Simulation summary

CuCo [C2/m] ([001]–[010] shear strain: +2.25%) was studied in DFT-PBE, where its DOS within ~0.2 eV of EF equals 0.984 states/eV per atom, its average vF equals 2.609 10⁵ m/s, its spin polarization near the Fermi level equals -65.45 %, its largest on-site spin moment equals 1.596 μ_B, its energy relative to the unstrained structure equals 1.274 meV/atom and its shear stress component equals 1.550 GPa.

MgSn5O6 [P4mm] ((001) in-plane biaxial strain of +0.8%) was studied in PBE+D3(BJ), where its direction-averaged hole mass mh (harmonic mean) equals 1.483 m₀, its energy relative to the unstrained structure equals 1.017 meV/atom and its average of the two in-plane principal stresses (tension taken as positive) equals 1.306 GPa.

Within HSE06@PBE, Sn2GeSi7 [Cm] ((010) in-plane biaxial strain of -2%) is found to have a calculated energy gap of 0.81 eV.

Pb2ZrGeO6 [Pmm2] was studied in PBE+D3(BJ), where its density ρ equals 8.135 g/cm3, its nearest-neighbor distance averaged over all atoms equals 2.007 Å, its cell parameter a equals 3.941 Å, its unit-cell parameter b equals 7.658 Å, its lattice constant c equals 4.561 Å and its average nearest-neighbor distance at the 4-coordinate Pb site equals 2.533 Å.

Within PBE+D3(BJ), W2S3Se [P3m1] ((0001) in-plane biaxial strain of -1%) is found to have a static k value of 12.1.

Within DFT-PBE, SmO [Fm-3m] (at 12 GPa) is found to have a magnetic moment of 2.90 μB/atom.

Within DFT-PBE, Ni2CoMn [Pmmm] ((001) in-plane biaxial strain of -1.6%) (remark: not the ground state) is found to have a V/N of 11.2 Å3/atom.

Within DFT (LDA), HgCs2Br4 [P21] is found to have a direction-averaged hole mass mh (harmonic mean) of 0.684 m₀.

Within PET-OMat-S (machine-learned potential), ZrCo6Ge4Si2 [P-6m2] is found to have a K0 of 178 GPa.

Within SCAN, CuGe3Te4 [Cmmm] (remark: doubtful: it includes the strain energy of another functional's geometry) is found to have a ΔEf of 0.00 eV atom⁻¹.

Within DFT-PBE, ZrHf2SiO8 [Amm2] (in the Hf2ZrTiO8 lattice) is found to have a nearest-neighbor distance averaged over all atoms of 1.955 Å and an average nearest-neighbor distance at the 4-coordinate Si site of 1.854 Å.

Within rev-vdW-DF2, MoWTe4 [P3m1] is found to have a density ρ of 8.608 g/cm3, a nearest-neighbor distance averaged over all atoms of 2.734 Å, a cell parameter a of 3.535 Å and a lattice constant c of 56.33 Å.

Within DFT-PBEsol, Au4NBr [P-43m] is found to have a calculated minimum direct energy gap of 1.012 eV.

Within DFT-r2SCAN, YSc2N3 [I4/mmm] is found to have a calculated energy gap of 0.35 eV.

InGaN2 [Pmn21] (+1% biaxial strain in the (001) plane) was studied in PET-OMat-S (machine-learned potential), where its V/N equals 14.0 Å3/atom.

2H delafossite InCuO2 ((0001) in-plane biaxial strain of -2.4%) was studied in MACE-MPA-0 (machine-learned potential), where its energy relative to the unstrained structure equals 8.784 meV/atom and its average of the two in-plane principal stresses (tension taken as positive) equals -4.254 GPa.